Calculated properties

vdW-DF-cx gives YLaO2BrI (Imm2) an energy of formation of -3.22 eV per atom.

DFT-LDA predicts that Ag2GaTlO4 (P-3m1) (remark: doubtful: it includes the strain energy of another functional's geometry) has an energy of formation of -1.00 eV per atom.